compound, space group, theory, calculated band gap E_g [eV]
monoclinic Mg2Sn3ZnO6, Pm, DFT (r2SCAN), 1.3